Compound; Symmetry; System; Theory; Remark; Result
Zr₃NbPd₂(110) surface; P4/mmm; film thickness 9.5 Å; DFT (LDA); -; work function 3.51 eV
TaFePd₁₄; P4/mmm; In on the Pd site (In_Pd) (site 4 of 5), 1 out of 28; PBEsol+DMFT; -; "largest lasting moment of a d shell in the paramagnet 2.959 μB; largest instantaneous moment of a d shell 3.066 μB"
Cu₂ZrS₃; C2/m; -; DFT-HSE06; -; calculated smallest direct gap 1.606 eV
ZrRhAl₂; P4/mmm; In on the Al site (In_Al), 1 out of 16; DFT-r2SCAN; -; density of states within about 0.4 eV of the Fermi level 0.543 states/eV per atom
SrLaSi3; Cmcm; -; DFT-r2SCAN; -; "lattice constant a 4.603 Å; lattice constant b 25.60 Å; lattice constant c 4.046 Å; density 4.329 g/cm³; mean distance to the nearest neighbour 2.713 Å; shortest distance between two atoms 2.331 Å"
CdZn₅S₃Se₃; Cm; Al on the Zn site (Al_Zn) (site 3 of 5), 1 out of 15; DFT-r2SCAN; -; "lattice constant a 14.70 Å; lattice constant b 3.969 Å; lattice constant c 9.506 Å; mean distance from the doped site to its 4 nearest neighbours 2.378 Å; change in volume per atom 1.070 %"
L12 Pt₃Al; -; Sn on the Al site (Sn_Al), 1 out of 8; DFT-HSE06; -; substitution energy 1.25 eV
Rb₂Li₂ThO₄; C2/m; Ta on the Th site (Ta_Th), with 16.7% tantalum; DFT-HSE06; -; "calculated widest gap near the Fermi level 5.058 eV; calculated gap between filled and empty levels 0.000 eV"
ordered Ba₀.₅Sr₁.₅VO₄; Amm2; -; vdW-DF; -; "density of states within about 0.4 eV of the Fermi level 0.303 states/eV per atom; spin polarisation near the Fermi level 81.29 %; largest spin moment on one atom 0.840 μB"
ScAgCuIn(110) surface; F-43m; film thickness 9.2 Å; DFT-HSE06; -; work function 4.11 eV
YZrAs; I4/mmm; (100) surface, 8.1 Å film; HISS; -; work function 3.50 eV
Ca₂Ga₂O₅; Ima2; Cd on the Ga site (Cd_Ga) (4-fold site), with 12.5% cadmium; DFT-r2SCAN; doubtful: the moment doesn't fit the electron count, so bands are partly filled on this k-mesh; "calculated widest gap near the Fermi level 2.934 eV; calculated gap between filled and empty levels 0.000 eV"
Sr6TiO8; Fm-3m; Sc substituting for Sr, 1 in 12; DFT-PBEsol; -; substitution energy 0.31 eV
Ca8AuBi5; I-4; Na substituting for Ca (site 1 of 2), 6.25% Na; DFT-r2SCAN; -; "lattice constant a 9.578 Å; lattice constant c 9.603 Å; mean distance from the doped site to its 9 nearest neighbours 3.469 Å; change in volume per atom -0.186 %"
Pt₅Ag₄; I4/mmm; -; DFT-r2SCAN; -; formation energy 0.00 eV/atom
TiNi₂Cu; P4/mmm; -; DFT (LDA); doubtful: it includes the strain energy of another functional's geometry; formation energy -0.31 eV/atom